DFT results

Calculations on orthorhombic AlTaO4 (space group No. 65) with r2SCAN meta-GGA yield a net magnetic moment μ of 0.00 μ_B/atom.
Calculations on orthorhombic RuZn5 (space group No. 71) with r2SCAN meta-GGA yield a net magnetic moment μ of 0.00 μ_B/atom.
With r2SCAN meta-GGA, we obtain for triclinic GaP3N6 (space group No. 2) a net magnetic moment μ of 0.00 μ_B/atom.
Calculations on Zr6MnCo12ZnAl6 (space group R-3) with GGA-PBEsol (remark: the magnetic order is undecided) yield a net magnetic moment μ of 0.12 μ_B/atom.
Calculations on monoclinic Sr(BrO3)2 (space group No. 4) with r2SCAN meta-GGA yield a net magnetic moment μ of 0.00 μ_B/atom.
Calculations on cubic V3Cr3Ge2 (space group No. 230) with r2SCAN meta-GGA yield a net magnetic moment μ of 0.09 μ_B/atom.
Calculations on CaY3O2N2 (space group P4/mmm) with r2SCAN meta-GGA yield a net magnetic moment μ of 0.00 μ_B/atom.
With HSE06 hybrid DFT, we obtain for hexagonal AgCuPa2N4 (space group No. 187) a net magnetic moment μ of 0.00 μ_B/atom.
With r2SCAN meta-GGA, we obtain for trigonal Ca2Al2O5 (space group No. 164) a net magnetic moment μ of 0.00 μ_B/atom.
Calculations on cubic LiTiCoSi (space group No. 216) with r2SCAN meta-GGA yield a net magnetic moment μ of 0.00 μ_B/atom.
With r²SCAN+rVV10, we obtain for tetragonal CsAsTe (space group No. 114) a net magnetic moment μ of 0.00 μ_B/atom.
Calculations on rhombohedral YScO4H2 (space group No. 166) with r2SCAN meta-GGA yield a net magnetic moment μ of 0.00 μ_B/atom.
With r2SCAN meta-GGA, we obtain for orthorhombic LaAsSe (space group No. 62) a net magnetic moment μ of 0.00 μ_B/atom.
Calculations on orthorhombic V5WSi2 (space group No. 31) with r2SCAN meta-GGA yield a net magnetic moment μ of 0.00 μ_B/atom.
Calculations on monoclinic CH3BO2N2 (space group No. 4) with HSE06+D3 yield a net magnetic moment μ of 0.00 μ_B/atom.
With r2SCAN meta-GGA, we obtain for tetragonal SrRhAl4Si2 (space group No. 123) a net magnetic moment μ of 0.00 μ_B/atom.